Calculations on NbW$_2$Ge$_2$Si$_4$ (#42) with PET-OMat-S (machine-learned potential) yield a modulus of rigidity (Hill average) of 136.8 GPa, a Hill-averaged Young's modulus of 328.5 GPa, a Poisson's ratio (Hill) of 0.201, an isotropic aggregate V$_P$ of 6.347 km s⁻¹, a transverse acoustic velocity v$_T$ in polycrystalline form of 3.883 km s⁻¹ and a Debye temperature derived from elastic moduli of 522.1 K.